DFT results

According to DD-RSH-CAM, a Li_i center in zinc blende cadmium sulphide has a distance from the Li atom to its nearest neighbour, S (charge +1) of 2.45 Å.